Computed values

- VCr (space group Pm-3m): LDA volume per atom 11.6 Å3/atom
- Pd5PtAg2 (space group P2/m): HISS volume per atom 15.5 Å3/atom
- In2AlGaN2Sb2 (space group Pm): PET-OMat-S (machine-learned potential) volume per atom 22.7 Å3/atom
- TaVCo2Sb2 (space group P-4m2): MACE-MPA-0 (machine-learned potential) volume per atom 17.0 Å3/atom
- GaAl3N4 (space group Amm2), +2% uniaxial strain along [100]: r²SCAN volume per atom 10.8 Å3/atom
- Ba4Te3Se (space group Pm-3m): HSE volume per atom 42.0 Å3/atom
- CsRb5Au2Br4 (space group C2/m): GGA-PBEsol volume per atom 41.3 Å3/atom
- RbSiH3 (space group P2_1/m): N12 volume per atom 18.3 Å3/atom
- NbZn2Ga (space group P4/mmm): PET-OMat-S (machine-learned potential) volume per atom 15.5 Å3/atom
- MgZn3O4 (space group R3m): GGA-PBEsol volume per atom 11.8 Å3/atom
- Hf2S2SeTe (space group P3m1): r²SCAN+rVV10+SOC volume per atom 25.0 Å3/atom
- YSc2GaN4 (space group Cmmm), -2.4% isotropic strain within the (001) plane: r²SCAN volume per atom 11.4 Å3/atom